Calculated properties

compound; symmetry; functional; formation energy [eV per atom]; experiment
MgTi3N; Pm-3m; r2SCAN meta-GGA; -0.8; -
Na3Cu4S4; Pbam; r2SCAN meta-GGA; -0.8; -
Ca5O4(OH)2; P-3m1; r²SCAN+rVV10; -2.8; -
K6Na2MnMo6O24·12H2O; R-3m; r²SCAN+U+rVV10; -1.6; -
TaPtSi; Pnma; r2SCAN meta-GGA; -0.8; -
ZrMnSi; Pnma; r2SCAN meta-GGA; -0.8; -
Hf6InN; R-3; r2SCAN meta-GGA; -0.6; -
chalcopyrite LiInTe2; I-42d; HSE06 hybrid DFT; -0.8; -
SbHPOBr3F6; Pnma; r²SCAN+rVV10; -1.8; -
Mg2SiO4; Cmc21; r2SCAN meta-GGA; -2.9; Mg2SiO4 (forsterite, Pnma): formation enthalpy = -2178 kJ/mol, or -3.225 eV/atom (298 K)
Cs2SiH6; Fm-3m; r2SCAN meta-GGA; -0.3; -
ScTe; P63/mmc; r2SCAN meta-GGA; -1.3; -